Relaxed structures from a DFT study of Cd on Al's site at the Al core of the 30° Shockley partial in AlP (F-43m)

They can include metastable forms and reference structures, such as a clean host or a free molecule. Learned potentials proposed many of the starting structures, and made any amorphous part.

The defect in the perfect supercell (Al287CdP288, net moment 1 μB), relaxed in r2SCAN:
576
Lattice="20.1282 -18.9771 0 20.1282 18.9771 0 0 0 15.4947" pbc="T T T"
P 20.129 -16.603 0
Al 22.365 -15.815 0
P 15.655 -13.437 0.001
P 22.361 -13.444 0.001
Al 24.597 -12.655 0.001
Al 17.892 -12.649 0.001
P 11.182 -10.277 -0.001
P 17.89 -10.278 0.001
P 24.593 -10.284 0.003
Al 13.419 -9.487 0
Al 20.127 -9.489 0.001
Al 26.829 -9.493 0.002
P 13.419 -7.116 -0.001
P 20.125 -7.117 0.001
P 26.801 -7.121 0.022
Al 8.947 -6.325 -0.001
Al 15.655 -6.326 0
Al 22.361 -6.327 0.003
Al 29.036 -6.333 0.011
P 8.947 -3.954 -0.001
P 15.656 -3.954 0
P 22.365 -3.954 0.002
P 29.077 -3.955 0.008
Al 4.474 -3.163 -0.002
Al 11.183 -3.163 -0.001
Al 17.893 -3.165 0.001
Al 24.603 -3.165 0.004
Al 31.305 -3.124 0.012
P 4.474 -0.792 -0.001
P 11.183 -0.792 -0.001
P 17.894 -0.793 -0.001
P 24.603 -0.792 0.002
P 31.302 -0.754 0.022
P 38.025 -0.785 0
Al 0.004 0.002 0
Al 6.71 -0.002 0
Al 13.42 -0.002 -0.001
Al 20.13 -0.001 0
Al 26.84 -0.001 0.004
Al 33.548 0.01 0.001
P 6.708 2.368 0
P 26.838 2.372 0.001
P 33.548 2.382 0.003
Al 8.945 3.158 0
Al 22.366 3.162 -0.001
Al 29.073 3.168 0.002
Al 35.785 3.169 0.001
P 8.942 5.527 0
P 29.073 5.539 0
Al 31.31 6.328 0
P 13.496 11.807 0.147
Al 19.01 -15.814 1.937
P 19.008 -13.442 1.937
P 25.718 -13.444 1.937
Al 21.244 -12.653 1.938
Al 14.537 -12.649 1.938
P 14.536 -10.277 1.937
P 21.242 -10.281 1.939
P 27.953 -10.281 1.938
Al 10.065 -9.487 1.936
Al 16.773 -9.488 1.937
Al 23.477 -9.491 1.94
P 10.065 -7.116 1.935
P 16.772 -7.116 1.937
P 23.466 -7.119 1.946
P 30.181 -7.117 1.944
Al 12.301 -6.325 1.936
Al 19.008 -6.327 1.938
P 5.593 -3.953 1.935
P 12.302 -3.954 1.936
P 19.011 -3.955 1.937
P 25.717 -3.953 1.944
P 32.425 -3.942 1.944
Al 7.829 -3.163 1.936
Al 14.538 -3.164 1.937
Al 21.247 -3.164 1.939
Al 27.956 -3.163 1.94
Al 34.665 -3.16 1.936
P 1.121 -0.789 1.937
P 7.828 -0.792 1.937
P 14.538 -0.792 1.936
P 21.248 -0.792 1.937
P 27.954 -0.789 1.944
P 34.665 -0.787 1.938
Al 3.357 0 1.937
Al 10.065 -0.002 1.937
Al 16.775 -0.003 1.935
Al 23.485 -0.001 1.938
Al 36.902 0.002 1.936
P 3.355 2.372 1.937
P 10.064 2.369 1.937
P 16.776 2.369 1.933
P 23.484 2.371 1.936
P 30.188 2.389 1.945
P 36.902 2.374 1.937
Al 5.592 3.162 1.937
Al 12.3 3.158 1.935
Al 19.012 3.161 1.934
Al 25.72 3.162 1.938
Al 32.428 3.169 1.94
P 12.299 5.53 1.935
P 19.012 5.533 1.931
P 25.72 5.535 1.936
P 32.428 5.54 1.938
Al 7.827 6.324 1.936
Al 14.538 6.309 1.932
Al 21.248 6.325 1.933
Al 27.956 6.328 1.937
P 14.543 8.682 1.941
P 21.248 8.697 1.931
P 27.956 8.7 1.935
Al 10.061 9.488 1.936
Al 16.775 9.487 1.927
Al 23.485 9.488 1.933
P 16.791 11.861 1.942
P 23.486 11.86 1.932
Al 19.026 12.657 1.933
Al 25.722 12.652 1.934
P 19.014 15.027 1.935
Al 21.251 15.817 1.935
Al 25.698 -6.326 1.952
Al 32.41 -6.312 1.962
Al 30.185 0.021 1.952
P 20.128 -16.605 3.874
Al 22.365 -15.815 3.874
P 15.654 -13.441 3.874
P 22.364 -13.443 3.874
Al 17.89 -12.652 3.874
Al 24.6 -12.652 3.874
P 11.182 -10.277 3.873
P 17.889 -10.28 3.875
P 24.599 -10.28 3.875
Al 13.418 -9.488 3.874
Al 20.125 -9.49 3.876
Al 26.836 -9.489 3.875
P 13.418 -7.116 3.873
P 20.121 -7.118 3.878
P 26.831 -7.117 3.881
Al 8.948 -6.325 3.872
Al 15.654 -6.326 3.874
Al 22.356 -6.326 3.881
Al 29.068 -6.325 3.881
P 8.947 -3.953 3.873
P 15.656 -3.954 3.874
P 22.364 -3.954 3.878
P 29.073 -3.953 3.881
P 35.784 -3.95 3.873
Al 4.476 -3.162 3.872
Al 11.184 -3.163 3.873
Al 17.893 -3.165 3.874
Al 24.601 -3.162 3.879
Al 31.308 -3.157 3.882
P 4.475 -0.79 3.873
P 11.184 -0.792 3.873
P 17.894 -0.794 3.872
P 24.6 -0.79 3.878
P 31.308 -0.784 3.881
P 38.021 -0.789 3.873
Al 0.001 0.001 3.873
Al 6.711 0 3.873
Al 13.42 -0.002 3.873
Al 20.13 -0.002 3.873
Al 26.837 0 3.879
Al 33.546 0.002 3.875
P 6.71 2.372 3.874
P 13.42 2.37 3.872
P 20.13 2.37 3.871
P 26.837 2.373 3.877
P 33.546 2.374 3.875
Al 8.947 3.162 3.873
Al 15.657 3.155 3.87
Al 22.366 3.161 3.872
Al 29.071 3.171 3.881
Al 35.783 3.164 3.874
P 8.945 5.534 3.873
P 15.659 5.528 3.871
P 22.367 5.533 3.87
P 29.072 5.542 3.876
Al 11.182 6.323 3.873
Al 17.894 6.323 3.868
Al 24.603 6.325 3.872
Al 31.31 6.329 3.875
P 11.179 8.696 3.873
P 17.895 8.696 3.867
P 24.603 8.697 3.87
Al 13.414 9.485 3.868
Al 20.132 9.488 3.867
Al 26.839 9.49 3.872
P 13.422 11.858 3.889
P 20.137 11.86 3.871
P 26.841 11.862 3.87
Al 15.657 12.657 3.868
Al 22.373 12.653 3.87
P 22.368 15.024 3.872
Al 17.894 15.816 3.872
Al 19.01 -15.814 5.81
P 19.009 -13.442 5.811
P 25.719 -13.442 5.811
Al 14.536 -12.651 5.811
Al 21.246 -12.652 5.811
P 14.535 -10.279 5.81
P 21.245 -10.28 5.811
P 27.955 -10.28 5.812
Al 10.064 -9.487 5.81
Al 16.771 -9.489 5.811
Al 23.481 -9.489 5.812
P 10.065 -7.115 5.809
P 16.77 -7.117 5.812
P 23.48 -7.117 5.815
P 30.188 -7.117 5.817
Al 12.301 -6.325 5.81
Al 19.005 -6.326 5.813
Al 25.717 -6.327 5.818
Al 32.422 -6.321 5.812
P 5.594 -3.953 5.809
P 12.301 -3.954 5.81
P 19.01 -3.954 5.812
P 25.72 -3.954 5.817
P 32.428 -3.95 5.818
Al 7.83 -3.162 5.809
Al 14.538 -3.164 5.81
Al 21.246 -3.163 5.814
Al 27.957 -3.164 5.819
Al 34.666 -3.162 5.813
P 1.119 -0.79 5.81
P 7.83 -0.791 5.81
P 14.538 -0.793 5.81
P 21.246 -0.791 5.812
P 27.956 -0.791 5.816
P 34.665 -0.79 5.812
Al 3.356 0.001 5.81
Al 10.066 -0.001 5.81
Al 16.776 -0.006 5.808
Al 23.483 0 5.814
Al 30.192 0.002 5.817
Al 36.902 0 5.811
P 3.355 2.372 5.81
P 10.065 2.371 5.81
P 16.778 2.364 5.805
P 23.483 2.372 5.811
P 30.191 2.375 5.814
P 36.901 2.372 5.811
Al 5.592 3.163 5.81
Al 12.302 3.161 5.809
Al 19.012 3.159 5.807
Al 25.719 3.163 5.813
Al 32.428 3.164 5.812
P 12.301 5.533 5.809
P 19.014 5.532 5.804
P 25.719 5.535 5.81
P 32.428 5.536 5.811
Al 7.828 6.325 5.811
Al 14.538 6.32 5.804
Al 21.25 6.324 5.806
Al 27.954 6.33 5.812
P 14.54 8.692 5.802
P 21.251 8.696 5.804
P 27.955 8.701 5.81
Al 10.064 9.488 5.813
Al 16.775 9.488 5.802
Al 23.487 9.488 5.806
P 16.78 11.86 5.802
P 23.492 11.86 5.805
Al 19.016 12.653 5.804
Al 25.726 12.653 5.807
P 19.012 15.024 5.809
Al 21.249 15.815 5.809
P 20.128 -16.605 7.747
Al 22.365 -15.815 7.747
P 15.654 -13.442 7.747
P 22.364 -13.443 7.747
Al 17.89 -12.652 7.747
Al 24.601 -12.652 7.748
P 11.181 -10.277 7.747
P 17.89 -10.28 7.747
P 24.6 -10.28 7.749
Al 13.418 -9.488 7.747
Al 20.126 -9.49 7.747
P 13.418 -7.116 7.747
P 20.124 -7.117 7.748
Al 8.947 -6.325 7.747
Al 15.654 -6.326 7.748
Al 22.36 -6.326 7.749
P 8.947 -3.954 7.746
P 15.655 -3.954 7.748
P 35.785 -3.953 7.748
Al 4.476 -3.162 7.745
Al 11.184 -3.164 7.747
Al 17.892 -3.165 7.748
P 4.475 -0.79 7.746
P 11.184 -0.793 7.746
P 17.893 -0.793 7.747
P 38.021 -0.791 7.747
Al 0.001 0 7.747
Al 6.711 0 7.746
Al 13.42 -0.003 7.746
Al 20.129 -0.001 7.748
P 6.71 2.372 7.747
P 13.42 2.368 7.745
P 20.129 2.371 7.746
P 26.837 2.372 7.75
P 33.547 2.373 7.748
Al 8.947 3.162 7.747
Al 15.659 3.152 7.741
Al 22.365 3.162 7.748
Al 29.072 3.167 7.748
Al 35.783 3.163 7.748
P 8.946 5.534 7.747
P 15.663 5.52 7.734
P 22.365 5.534 7.745
P 29.073 5.539 7.747
Al 11.183 6.324 7.747
Al 17.895 6.321 7.739
Al 24.601 6.326 7.747
Al 31.31 6.328 7.747
P 11.183 8.696 7.748
P 17.898 8.693 7.736
P 24.602 8.698 7.745
Al 13.421 9.482 7.74
Al 20.133 9.488 7.739
Al 26.838 9.491 7.747
P 13.426 11.855 7.726
P 20.145 11.859 7.733
P 26.84 11.862 7.746
Al 15.661 12.651 7.74
Al 22.376 12.653 7.74
P 22.369 15.024 7.745
Al 17.893 15.814 7.747
Al 26.837 -9.49 7.751
P 26.836 -7.118 7.753
Al 29.075 -6.329 7.76
P 22.365 -3.954 7.75
P 29.076 -3.956 7.757
Al 24.603 -3.163 7.753
Al 31.313 -3.164 7.76
P 24.601 -0.791 7.751
P 31.311 -0.79 7.753
Al 26.838 -0.002 7.753
Al 33.547 0.001 7.75
Al 19.01 -15.814 9.684
P 19.008 -13.442 9.684
P 25.719 -13.443 9.684
Al 21.245 -12.653 9.684
Al 14.537 -12.649 9.683
P 14.536 -10.278 9.684
P 21.243 -10.281 9.684
P 27.955 -10.281 9.686
Al 10.064 -9.488 9.683
Al 16.773 -9.488 9.684
Al 23.479 -9.491 9.684
P 10.065 -7.116 9.683
P 16.772 -7.116 9.684
P 23.474 -7.119 9.685
P 30.198 -7.119 9.696
Al 12.301 -6.326 9.684
Al 19.008 -6.326 9.685
Al 25.709 -6.327 9.684
Al 32.443 -6.337 9.67
P 5.593 -3.953 9.683
P 12.301 -3.954 9.684
P 19.011 -3.954 9.685
P 25.722 -3.955 9.69
P 32.432 -3.959 9.696
Al 7.829 -3.163 9.683
Al 14.538 -3.164 9.684
Al 21.247 -3.163 9.687
Al 27.962 -3.168 9.698
Al 34.667 -3.164 9.689
P 1.121 -0.789 9.682
P 7.829 -0.792 9.683
P 14.538 -0.792 9.684
P 21.247 -0.791 9.685
P 27.957 -0.793 9.69
P 34.666 -0.79 9.686
Al 3.357 0.001 9.683
Al 10.065 -0.002 9.683
Al 16.775 -0.003 9.684
Al 23.484 -0.001 9.687
Al 30.19 0.009 9.684
Al 36.902 0.001 9.685
P 3.356 2.372 9.683
P 10.064 2.368 9.682
P 16.775 2.368 9.682
P 23.483 2.372 9.685
P 30.191 2.381 9.684
P 36.902 2.373 9.684
Al 5.592 3.162 9.684
Al 12.3 3.159 9.682
Al 19.01 3.162 9.682
Al 25.72 3.163 9.686
Al 32.429 3.167 9.684
P 12.301 5.529 9.682
P 19.011 5.534 9.68
P 25.719 5.535 9.684
P 32.428 5.539 9.683
Al 7.827 6.324 9.685
Al 14.544 6.304 9.668
Al 21.247 6.325 9.681
Al 27.955 6.328 9.684
P 14.551 8.664 9.658
P 21.247 8.698 9.68
P 27.955 8.7 9.683
Al 10.066 9.486 9.689
Al 16.777 9.486 9.671
Al 23.484 9.489 9.681
P 16.809 11.858 9.658
P 23.486 11.861 9.681
Al 19.032 12.652 9.668
Al 25.722 12.652 9.682
P 19.016 15.025 9.681
Al 21.25 15.816 9.682
P 13.503 11.8 11.51
P 20.129 -16.604 11.62
Al 22.365 -15.816 11.62
P 15.655 -13.438 11.62
P 22.362 -13.444 11.62
Al 24.598 -12.655 11.621
Al 17.892 -12.649 11.62
P 11.182 -10.277 11.62
P 17.89 -10.278 11.621
P 24.594 -10.284 11.621
Al 13.418 -9.488 11.621
Al 20.127 -9.489 11.621
Al 26.831 -9.495 11.623
P 13.418 -7.116 11.621
P 20.125 -7.117 11.622
P 26.817 -7.122 11.619
Al 8.947 -6.325 11.62
Al 15.655 -6.326 11.621
Al 22.361 -6.326 11.623
Al 29.059 -6.339 11.632
P 8.947 -3.954 11.62
P 15.656 -3.954 11.621
P 22.365 -3.954 11.623
P 29.084 -3.961 11.634
P 35.787 -3.954 11.623
Al 4.474 -3.163 11.619
Al 11.183 -3.164 11.62
Al 17.893 -3.164 11.622
Al 24.603 -3.165 11.626
Al 31.318 -3.146 11.632
P 4.474 -0.792 11.62
P 11.183 -0.792 11.62
P 17.893 -0.793 11.621
P 24.603 -0.792 11.624
P 31.309 -0.77 11.619
P 38.024 -0.788 11.62
Al 0.003 0.001 11.619
Al 6.71 -0.002 11.62
Al 13.419 -0.002 11.62
Al 20.129 -0.001 11.622
Al 26.84 -0.001 11.626
Al 33.551 0.008 11.623
P 6.709 2.369 11.62
P 13.419 2.369 11.62
P 20.129 2.371 11.619
P 26.838 2.372 11.623
P 33.548 2.381 11.621
Al 8.946 3.159 11.619
Al 15.656 3.158 11.619
Al 22.365 3.162 11.621
Al 29.073 3.167 11.623
Al 35.785 3.168 11.62
P 8.945 5.529 11.62
P 15.657 5.528 11.616
P 22.365 5.535 11.619
P 29.073 5.539 11.621
Al 11.181 6.324 11.618
Al 17.891 6.325 11.616
Al 24.601 6.326 11.62
Al 31.31 6.328 11.621
P 11.183 8.694 11.623
P 17.892 8.697 11.614
P 24.601 8.698 11.618
Al 13.431 9.469 11.585
Al 20.128 9.489 11.616
Al 26.837 9.49 11.619
P 20.134 11.861 11.615
P 26.839 11.861 11.619
Al 15.677 12.646 11.585
Al 22.369 12.652 11.618
P 22.367 15.024 11.619
Al 17.892 15.815 11.618
Cd 32.405 -6.311 13.518
P 14.537 8.693 13.545
P 16.777 11.862 13.545
Al 19.017 -15.806 13.557
P 25.706 -13.458 13.558
P 19.012 -13.436 13.558
Al 14.537 -12.649 13.558
Al 21.248 -12.649 13.558
P 14.536 -10.277 13.558
P 21.244 -10.278 13.559
P 27.925 -10.316 13.56
Al 10.064 -9.487 13.557
Al 16.773 -9.488 13.558
Al 23.481 -9.489 13.559
Al 30.154 -9.517 13.554
P 30.055 -7.186 13.586
P 10.065 -7.116 13.557
P 16.772 -7.116 13.558
P 23.476 -7.118 13.56
Al 12.301 -6.326 13.557
Al 19.008 -6.326 13.559
Al 25.714 -6.328 13.564
P 5.593 -3.953 13.556
P 12.301 -3.954 13.557
P 19.011 -3.955 13.559
P 25.721 -3.955 13.563
P 32.449 -3.802 13.588
Al 7.829 -3.163 13.557
Al 14.538 -3.164 13.558
Al 21.247 -3.164 13.56
Al 27.961 -3.166 13.566
Al 34.679 -3.118 13.555
P 1.118 -0.792 13.557
P 7.828 -0.792 13.557
P 14.538 -0.792 13.557
P 21.248 -0.792 13.558
P 27.958 -0.792 13.562
P 34.689 -0.751 13.56
Al 3.354 -0.004 13.557
Al 10.065 -0.002 13.557
Al 16.775 -0.003 13.557
Al 23.485 -0.001 13.56
Al 30.193 0.007 13.564
Al 36.918 0.022 13.557
P 3.35 2.366 13.557
P 10.064 2.369 13.557
P 16.775 2.368 13.556
P 23.484 2.371 13.558
P 30.192 2.38 13.56
P 36.911 2.39 13.558
Al 5.586 3.152 13.557
Al 12.3 3.16 13.556
Al 19.011 3.162 13.556
Al 25.72 3.163 13.559
Al 32.429 3.167 13.559
P 12.3 5.532 13.556
P 19.01 5.534 13.553
P 25.72 5.535 13.557
P 32.429 5.539 13.558
Al 7.812 6.302 13.557
Al 14.536 6.322 13.551
Al 21.247 6.325 13.555
Al 27.955 6.328 13.557
P 21.247 8.698 13.553
P 27.956 8.7 13.556
Al 16.771 9.49 13.55
Al 23.483 9.489 13.555
P 23.487 11.86 13.555
Al 19.012 12.653 13.551
Al 25.722 12.652 13.556
P 19.012 15.024 13.555
Al 21.247 15.814 13.556
P 35.788 -3.942 15.493
P 13.419 2.37 15.493
P 20.13 2.371 15.493
Al 15.656 3.158 15.491
P 15.656 5.53 15.488
P 22.366 5.534 15.492
Al 11.178 6.319 15.492
Al 17.892 6.324 15.49
Al 24.602 6.325 15.493
P 11.172 8.69 15.492
P 17.893 8.697 15.487
P 24.602 8.698 15.492
Al 13.413 9.461 15.487
Al 20.129 9.489 15.49
Al 26.838 9.49 15.493
P 20.133 11.861 15.488
P 26.84 11.861 15.493
Al 15.68 12.666 15.488
Al 22.369 12.652 15.49
P 22.366 15.024 15.493
Al 17.896 15.82 15.492
